Calculated properties

[PBEsol ΔSCF on r2SCAN+rVV10 geometries] bare Co(0001) slab, C atom (bonded to 3 H, and to 2 Co of the surface) of intact adsorbed AlMe2Cl, coverage 1.19 per nm² (remark: not checked against measurements; partly dissociated, with a bond stretched by over 18%; at best metastable, as a reacted form is lower): ΔBE(C 1s) vs. C bonded to 3 H and Al in AlMe2Cl(g) (adsorbate-free surface work function added) = -0.80 eV
[r2SCAN with HSE06 band edges] ordered Ga0.25Al0.75P (P-43m), K substitutional on Ga, an ordered alloy (remark: a further charge may be stable): max. stable charge state q = 1 e, lowest stable charge state = -2 e
[r2SCAN+rVV10] Pr-doped monoclinic ZrO2 (P21/c) with Pr on 12.5% of cation sites and charge-compensating vacancies on 3.12% of O sites, stress-free, one quasi-random Zr28Pr4O62 cell (remark: not checked against measurements; the polar phase is strongly distorted): energy above the polar orthorhombic phase (Pca2_1) = 4.9 meV per formula unit
[DD-PBE0 on r2SCAN geometries] single Ni impurity in hydrogenated a-SiC with 42% H, mean over cells' lowest sites (remark: not checked against measurements; the glass is a bond-switching model): E(+/2+) - E_VBM = 0.55 eV, E(0/+) - E_VBM = 0.91 eV, E(-/0) - E_VBM = 2.97 eV
[optB88-vdW on rev-vdW-DF2 geometries] pristine (1-102) face of the α polymorph of Al2O3, ordered monolayer of the phosphonic acid C6H7O3P (R-PO(OH)2 → RPO3H* + H*, R = phenyl, H* on a surface anion), 4.11 molecules per nm², 2 per cell (remark: not checked against measurements; protons moved, so the layer isn't quite the equation's product): grafting energy per molecule from the vapour onto the ungrafted surface (favourable when negative) = -4.66 eV
[r2SCAN] amorphous Ga-Zn oxide (Ga:Zn = 2:1), Ga atom (with a share of the trapped electrons; neighbours O at 1.79, 1.97 and 1.99 Å; nearest metal Ga at 2.44 Å; 1.23 Å from the defect) at an O vacancy (charge 0; the missing O was bonded to 2 Ga and 1 Zn; nearest metals Ga at 1.2 Å, Ga at 1.5 Å, Zn at 2.7 Å, Ga at 3.5 Å and Zn at 3.6 Å) (remark: such values missed their lab check; a learned potential made the glass; includes a lasting rearrangement of the glass): ⁷¹Ga C_Q = -39.2 MHz, asymmetry parameter η of the electric field gradient tensor = 0.05
[DD-RSH-CAM] ordered Sc0.125Al0.875N (Cm), Pt substitutional on Sc, an ordered alloy: luminescence band width at 300 K for capture of a hole by the defect with charge -1 = 0.58 eV
[r2SCAN molecular dynamics] a-HfO2 with each replaced O exchanged for 2 F, 0.8 per nm², starting from the bare surface, recoil ejection of Hf from the surface, kick along the outward normal to the Hf atom, which has 5 Hf-O and 1 Hf-F bonds to the surface and lies 1.08 Å below the highest atom, 1.19 nm² cell at 0 K, one trajectory after a recoil of 19.77 eV, the departing fragment being the kicked atoms with any ligands that hung on them, less any that have broken away (remark: a learned potential made the glass): Δz_frag at t = 109.08 fs = 3.51 Å, Δz_frag at t = 139.98 fs = 4.00 Å, Δz_frag at t = 170.22 fs = 4.50 Å, Δz_frag at t = 207.82 fs = 5.03 Å, Δz_frag at t = 246.99 fs = 5.51 Å
[PBE0-D3(BJ)/SMD//B3LYP-D4] HCl attack on an InCl2(H2O)-NHIn(OH)2(H2O) cluster representing InN with In–N bond rupture in aqueous medium, 3 further explicit waters, etchant at 1 mol/L, its parts already together, a path on which the metal first binds the new group (remark: this method missed its lab check; the metal has fewer neighbors than in many solids, so may react far more easily than its film; the metal may hold too few waters; ωB97M-V's barriers on metals are below measured ones; forms with a further bridge, which can be much lower, were left out): Δ‡G at 25 °C (greatest increase from the reactants or any preceding local minimum) = 60.6 kJ mol⁻¹, log10 k (Eyring, per bond, k in s⁻¹, 25 °C, 1 M preassociated etchant) = 2.2
[LAK with a full core hole on r2SCAN geometries] amorphous In-Ga-Zn-O (In:Ga:Zn = 2:1:3), O atom (neighbours Ga at 1.91 Å (which has 4 O), Zn at 1.96 Å (4 O), Zn at 2.04 Å (4 O), Zn at 2.07 Å (4 O); 2.21 Å from the defect) at an O vacancy (charge +2; the missing O was bonded to 2 Ga and 2 Zn; nearest metals Ga at 2.1 Å, Zn at 2.2 Å, Zn at 2.4 Å, Ga at 2.4 Å and Zn at 3.2 Å) (remark: such values missed their lab check; a learned potential made the glass): defect-induced shift of the same atom's O K-edge onset = 0.14 eV, O K-edge XAS centroid shift vs. the same atom in the defect-free structure = 0.17 eV
[harmonic transition-state theory on rev-vdW-DF2] loss of one H atom from adsorbed CH3OH to the Rh(211) surface, leaving CH3O* and H*, at a CO precoverage of 9.4 per nm², 1.07 nm² cell (remark: this method missed its lab check on clean surfaces' barriers; the layer rearranges into a higher form than its reference, and a lower one may exist): lg(k_fwd/s⁻¹) at 200 °C = 4.8, lg(k_fwd/s⁻¹) at 300 °C = 6.1, lg(k_fwd/s⁻¹) at 400 °C = 7.1, log10 of the reverse rate constant in s⁻¹ at 300 °C, per site at unit coverages = 7.7
[LAK ΔSCF on r2SCAN geometries] a-InZnO (In:Zn = 2:1), O atom (of a hydroxyl; neighbours Zn at 1.98 Å (which has 4 O), Zn at 2.22 Å (5 O), In at 2.28 Å (6 O); H at 0.990 Å; 0.99 Å from the defect) at interstitial H (charge -1; as a hydroxyl; nearest metals Zn at 2.1 Å, Zn at 2.4 Å, In at 2.7 Å, In at 2.8 Å and In at 2.9 Å) (remark: a learned potential made the glass; it may ionize in a larger cell; metals trap two of the electrons, and in HSE06 such forms are almost never as stable as charge +1; without the cell's charged background, about 0.2 eV higher per unit of positive charge): core-electron binding energy shift ΔCEBE of O 1s from the O mean in the defect-free film = 1.15 eV